Computed values

crystal  space group  system  method  remark  result
Lu3Se2S2  P-1  -  MACE-MPA-0 (machine-learned potential)  -  mean atomic volume 24.1 Å³ per atom
Ag3PSe4  Pmn21  Ni substituting for P, 1 in 4  r²SCAN  -  cell length a 7.904 Å; unit-cell parameter b 7.196 Å; c-axis lattice parameter 6.705 Å; average distance from the dopant site to its 4 nearest neighbors 2.281 Å; volumetric strain based on volume per atom -2.247 %
HfZr7N8O4  Imm2  -  MACE-MPA-0+D3(BJ) (machine-learned potential)  -  Hill-averaged shear modulus GH 19.49 GPa; Young's modulus (Voigt–Reuss–Hill average) 55.83 GPa; highest zone-center phonon frequency of the computed cell 794.6 cm⁻¹; energy of mixing ΔE_mix (reference states: Hf2N2O and Zr2N2O, both in space group I4/mmm) -2.956 meV atom⁻¹; Poisson's ratio (Voigt–Reuss–Hill average) 0.432; longitudinal acoustic velocity (polycrystalline average) 5.959 km s⁻¹
RbSbTe2  R3m  (11-20) surface, 8.9 Å film  HISS  doubtful: it includes the strain energy of another functional's geometry  surface energy γ 0.14 J/m²
α-sodium monouranate(100) slab  -  d_slab = 8.5 Å  GGA-PBEsol  -  E_vac − E_CBM 4.05 eV
antimony(III) sulfide  -  sheet  sX-LDA  -  calculated largest energy gap near the Fermi level 1.231 eV; calculated HOMO-LUMO energy gap ΔEHL 1.231 eV
Cu6Pd6Ca  C2/m  -  HSE03  -  density of states within about 0.4 eV of the Fermi energy 0.226 states/eV per atom
Sr2CaNbO6  P21/c  -  r2SCAN-L  -  density of states within about 0.4 eV of the Fermi energy 1.010 states/eV per atom
Ga2PdBa2  -  (001) film, ~11 Å thick, indexed on the ordered crystal's axes, outermost Ga replaced by Cd  r²SCAN  -  density of states within about 0.2 eV of the Fermi energy 0.816 states/eV per atom
Rh5GaS8  F222  neutral H interstitial, 28-atom cell  rev-vdW-DF2  -  density of states within about 0.4 eV of the Fermi energy 0.436 states/eV per atom
Cs3HSe2O8 phase III  -  P(O) (site 2 of 3), P doping level: 12.5%  mBJ  -  total magnetization of the cell 1 μ_B; maximum atom-resolved spin moment 0.442 μ_B
Zn2MgO3  P-3m1  V(Zn)^{0}, 24 atoms per supercell, pure elements as reference  GGA-PBEsol  -  ΔEf 4.70 eV
Fr2HCl  R-3m  Fr(i)^{0}, 28-atom simulation cell  RS-DDH  -  maximum atom-resolved spin moment 0.013 μ_B
CrSnO2  R-3m  S substituting for O, 1 in 14  r2SCAN+rVV10  -  density of states within about 0.4 eV of the Fermi energy 0.123 states/eV per atom; spin polarisation near the Fermi level 2.72 %; total magnetization of the cell 20.71 μ_B; maximum atom-resolved spin moment 2.620 μ_B
In2Pd  I4/mcm  V(Pd)^{0}, 24-atom host supercell, Pd-rich regime  HSE  doubtful: it includes the strain energy of another functional's geometry  ΔEf 1.93 eV
Al2Cu2PtRhTi2  P-4m2  -  r²SCAN  -  mean atomic volume 14.0 Å³ per atom